DFT results

Formula  Symmetry  Case  Theory  Result
ordered Hf0.5Zr0.5O2  I-4m2, tetragonal  at 2.5 GPa  PET-OMat-S (machine-learned potential)  isotropic average of the lattice thermal conductivity tensor at 300 K 13.02 W m⁻¹ K⁻¹; κL (⊥ c, 300 K) 16.16 W m⁻¹ K⁻¹; lattice thermal conductivity in the c direction at 300 K 6.744 W m⁻¹ K⁻¹; mean κ_lat of the monoisotopic crystal at T = 300 K 13.10 W m⁻¹ K⁻¹
NbCoGa2  P4/mmm, tetragonal  -  DFT (r2SCAN)  volume 14.0 Å3/atom